Simulation summary

crystal & symmetry & case & functional & mean Ta–neighbor distance (12 nearest neighbors) [Å] \\
\hline
Ta2Ti2Si3Ge & No. 25 & m/n superlattice, m = 2, n = 2 & PBEsol & 2.817 \\